DFT results

Crystal; Symmetry; Theory; Remark; Mixing enthalpy with respect to P2/m Zr4Zn2In5 and P2/m Hf4Zn2In5 [meV per atom]
Hf2 In5 Zn2 Zr2; No. 6; rVV10; doubtful: it includes the strain energy of another functional's geometry; 0.010